formula & symmetry & functional & remark & result \\
\hline
Fe₃GeO₆ & C2 & r2SCAN+U & - & maximum local magnetic moment 3.92 Bohr magnetons; J_s 0.96 T; abs(P(E_F)) 100 %; energy of the lowest non-ferromagnetic order relative to the ferromagnetic state -110 meV per magnetic atom \\
Co₂Ni & Pnma & DFT-r2SCAN & - & ρ 9.15 g/cm3; decomposition energy (negative if stable) 20 meV/atom; cohesion energy 4.70 eV per atom; electronic DOS g(E_F) 0.84 per eV per atom \\
Zr5Te4 & I4/m & DFT-PBE & - & ΔE_f -0.86 eV per atom \\
Y₃FeNi₂Al₃ & P-62m & DFT-r2SCAN & - & maximum local magnetic moment 2.30 Bohr magnetons; J_s 0.00 T; abs(P(E_F)) 0.0 %; energy of the lowest non-ferromagnetic order relative to the ferromagnetic state -26 meV per magnetic atom \\
Nb₃Ni₉Al₄ & Pm-3m & DFT-PBE & - & net magnetization 0.00 Bohr magnetons per atom \\
Ba₂CdTl₂Pb & P3m1 & DFT-r2SCAN & - & ρ 8.10 g/cm3; decomposition energy (negative if stable) 7 meV/atom; cohesion energy 2.57 eV per atom; electronic DOS g(E_F) 0.07 per eV per atom \\
Nb9Se & Cmcm & DFT-r2SCAN & - & atomic volume 17.9 Å³ per atom \\
Ba₂PbSe₄ & P2₁/m & DFT-r2SCAN & - & ΔE_f -1.45 eV per atom \\
AgBi₂CuSe₄ & Imma & DFT-r2SCAN & - & ρ 7.94 g/cm3; decomposition energy (negative if stable) 74 meV/atom; cohesion energy 2.93 eV per atom \\
FeOCl·2H2O & P21 & DFT-PBE & - & net magnetization 0.00 Bohr magnetons per atom \\
Cs3MoF6 & P-31c & DFT-PBE & - & maximum local magnetic moment 1.71 Bohr magnetons; J_s 0.13 T; energy of the lowest non-ferromagnetic order relative to the ferromagnetic state 0.0 meV per magnetic atom \\
Mg2FeRh5B2 & P4/mbm & DFT-r2SCAN & the magnetic order is undecided & maximum local magnetic moment 3.40 Bohr magnetons; J_s 0.00 T; abs(P(E_F)) 0.0 %; energy of the lowest non-ferromagnetic order relative to the ferromagnetic state -3 meV per magnetic atom \\
Mg₂MnO₃ & P2/c & r2SCAN+U & - & ΔE_f -2.67 eV per atom \\
P2Br4 & P-1 & r2SCAN+D4 & - & ΔE_f -0.34 eV per atom \\
La₃Mg₄Ag₂ & P-62m & DFT-PBE & - & ΔE_f -0.20 eV per atom \\
RbAg₃S₂ & P-3m1 & DFT-HSE06 & - & calculated energy band gap 2.61 eV \\